Task: estimate the PET-OMat-S (machine-learned potential) result for a (0 1 0) slab of orthorhombic Ti-Ta-Nb-Mo compound TiTaNbMo3 (Cmm2) (film thickness 9.1 Å).
Answer: E_surf 2.25 J m-2

Q: What does PBE+D3(BJ) give for a nanosheet of rhombohedral bismuth selenide Bi3Se4 (R-3m) (layer number N = 1)?
A: The formation energy is -0.27 eV per atom.

Task: estimate the DFT (PBE) result for orthorhombic gallium aluminum phosphide GaAl2P3 (C222).
Answer: calculated largest gap near E_F 1.598 eV and calculated gap between the highest occupied and lowest unoccupied levels 1.598 eV

Task: estimate the DFT (LDA) result for a sheet of SnSb2Te4 (R-3m) (2 layers).
Answer: energy of cleavage 0.32 J m-2

When undoped GaP0.2As0.8 (alloy, F-43m) is measured, the band gap is 1.65 eV (300 K, direct, electroreflectance).
Q: What does HSE06@PBE give for a P_As× center (site 4 of 4) in monoclinic As4Ga5P (Cm) (30 atoms/cell)?
A: The calculated largest gap near E_F is 1.503 eV and the calculated gap between the highest occupied and lowest unoccupied levels is 1.503 eV.

Q: What does MACE-MPA-0 (machine-learned potential) give for rhombohedral vanadium cobalt nickel silicide VCoNiSi3 (R3m) (remark: without LO-TO splitting)?
A: The maximum zone-center phonon frequency (no LO-TO splitting) is 331 cm^-1.

Task: estimate the DFT (PBEsol) result for monoclinic yttrium tantalum niobium oxide Y6TaNbO14 (C2/m).
Answer: directionally averaged hole effective mass (harmonic mean) 1.761 m_0

Task: estimate the SevenNet-l3i5 (machine-learned potential) result for monoclinic magnesium zinc cadmium oxide Mg2ZnCd3O6 (Cm).
Answer: arithmetic mean of the Voigt and Reuss shear moduli 29.83 GPa, modulus of elasticity (Hill average) 81.69 GPa, highest Γ-point phonon frequency of the simulation cell 540.7 cm^-1 and mixing energy relative to MgZn2O3 and MgCd2O3 in the Cm structure 9.997 meV per atom

Q: What does DFT (PBE) give for a H_i× center in MnP-type PtSi (32 atoms/cell)?
A: The maximum host-atom displacement Δr_max is 0.203 Å.

Task: estimate the DFT (PBE) result for the (11-20) surface of CuFe (R-3m) (8.7 Å film) (remark: doubtful: it includes the strain energy of another functional's geometry).
Answer: E_surf 2.17 J m-2

Task: estimate the rVV10 result for tetragonal tin lead oxide SnPb3O4 (I4mm).
Answer: cell length a 5.693 Å, unit-cell parameter c 9.999 Å, calculated density 8.243 g/cm^3, average nearest-neighbour interatomic distance 2.288 Å and average interlayer spacing 4.999 Å

Task: estimate the DFT (PBE) result for a Ga_Si center (site 1 of 3) in orthorhombic hafnium titanium silicide HfTi3Si8 (C222) (site fraction 1/16) (remark: doubtful: it includes the strain energy of another functional's geometry).
Answer: energy of substitution 0.58 eV